Calculated properties

When Ac3 B6 C3 Co2 Ni4 (#139) is calculated with GGA-PBEsol, the formation energy is -0.33 eV/atom.
When titanium mercury nitride (Ti₁₀Hg₇N₆) (#194) is calculated with r²SCAN, the formation energy is -1.12 eV/atom.
When MgCd2ZnSe4 (I-4) is calculated with r²SCAN, the formation energy is -0.96 eV/atom.
When As1 S1 Sb1 Te2 (#14) is calculated with HSE06+D3, the formation energy is -0.05 eV/atom.
We ran r²SCAN on CsRa2Nb3O10 (P4/mmm) and found that its formation energy is -2.98 eV/atom.
When PdIn14Ge6S28 (P-1) is calculated with r2SCANh, the formation energy is -0.56 eV/atom.
We ran r²SCAN on barium molybdenum oxide (Ba₅Mo₄O₁₅) (#164) and found that its formation energy is -2.72 eV/atom.
We ran r²SCAN on SrBi₃ intermetallic (#221) and found that its formation energy is -0.48 eV/atom.